compound, space group, system, functional, remark, work function [eV]
Ti3VTe8, "R-3m, rhombohedral", "free-standing 2D crystal, 1-layer-thick film", HSE06+D3(BJ), doubtful, 5.2
ZrPd2Si2(010) surface, "Cmc2_1, orthorhombic", slab thickness = 16.8 Å, r²SCAN+D3(BJ)-ATM+SOC, -, 4.4
W2Pt4Ni3, C2/m, "(001) surface, 15.1 Å film", WC, -, 4.7
La2YSc(11-20) surface, "R3m, rhombohedral", slab thickness = 7.0 Å, r²SCAN, -, 2.8